Computed values

formula & symmetry & case & method & result \\
\hline
tetragonal Cd2 S1 Se1 & P4/mmm & - & DFT-r2SCAN & atomic volume 22 Å³/atom \\
(100)-oriented tetragonal As4 C1 Zr4 surface & I4/mmm & 9.3 Å film & DFT-PBEsol & calculated E_gap 0.3 eV \\